Calculated properties

We ran DFT-r2SCAN on rhombohedral Ag2F6KY [R3] and found that its volume per atom is 17.3 Å³/atom.